We ran PBEsol on Na3Ag3Sb2 in R-3m (+2% uniaxial strain along [0001]) and found that its energy relative to the unstrained cell is 1.270 meV/atom and its uniaxial stress, positive in tension is 0.798 GPa. We ran r2SCAN on cubic KTaO3 ([001], [110] shear strain component = +1.2%) and found that its energy relative to the unstrained cell is 0.616 meV/atom and its shear stress is 1.292 GPa. When MoNi4 in I4/m (-3% biaxial strain in the (001) plane) is calculated with SevenNet-0 (machine-learned potential), the energy relative to the unstrained cell is 11.31 meV/atom and the mean in-plane stress, positive in tension is -5.554 GPa. When Cd2Zn3S3Se2 in Imm2 (+3% isotropic strain within the (010) plane) is calculated with Stillinger-Weber (force field), the energy relative to the unstrained cell is 16.41 meV/atom and the mean in-plane stress, positive in tension is 3.732 GPa. We ran r2SCAN on Be5Pt in F-43m ([001], [110] shear strain component = +1.12%) and found that its energy relative to the unstrained cell is 0.586 meV/atom and its shear stress is 1.898 GPa. When AgSnSb in F-43m (ε_[001] = +1.5%, uniaxial) is calculated with PBEsol, the energy relative to the unstrained cell is 0.553 meV/atom and the uniaxial stress, positive in tension is 0.638 GPa. When Mg3STe2 in P-3m1 (-1% isotropic strain within the (10-10) plane) is calculated with PET-OMAD-S+D3(BJ) (machine-learned potential), the energy relative to the unstrained cell is 1.629 meV/atom and the mean in-plane stress, positive in tension is -1.196 GPa. When NaLi2AgI4 in I-42m (ε_[110] = -3%, uniaxial) is calculated with PBEsol, the energy relative to the unstrained cell is 0.893 meV/atom and the uniaxial stress, positive in tension is -0.277 GPa.